DFT results

HfSSe in Pnma, orthorhombic; HSE; theoretical band gap: 1.58 eV